Simulation summary

hexagonal Li2TaVS4 (P-6m2)
functional: r2SCAN meta-GGA
states at the Fermi level per eV per atom of its element (Ta 5d): 0.15
states at the Fermi level per eV per atom of its element (V 3d): 0.38
states at the Fermi level per eV per atom of its element (S 3p): 0.033